LuTe [No. 187] was studied in WC, where its density of states within about 0.2 eV of the Fermi energy equals 1.009 states/eV per atom and its average Fermi velocity equals 3.746 10⁵ m/s.

Within DFT-PBEsol, rock-salt InP [Fm-3m] (+1.6% uniaxial strain along [110]) is found to have a density of states within about 0.2 eV of the Fermi energy of 0.529 states/eV per atom, an average Fermi velocity of 7.456 10⁵ m/s, a strain-induced change in total energy of 1.547 meV atom⁻¹ and a uniaxial stress (tension positive) of 1.439 GPa.

Measurements on unstrained SrTiO3 (cubic perovskite, Pm-3m) find a band gap of 3.2 eV. cubic SrTiO₃ ([001], [110] shear strain component = +4.5%) was studied in SOGGA11-X, where its theoretical energy gap equals 5.35 eV.

Within DD-r2SCANH, C₇H₈Se [No. 4] (at 2 gigapascals) is found to have a theoretical energy gap of 5.24 eV.